First-principles data

| compound | symmetry | functional | density [g/cm³] | energy above the convex hull of competing phases [meV/atom] | cohesive energy [eV per atom] | DOS(E_F) [per eV per atom] |
|---|---|---|---|---|---|---|
| Sc2NbNi9 | P4/mmm | r2SCAN | 8.05 | 8 | 5.03 | 0.36 |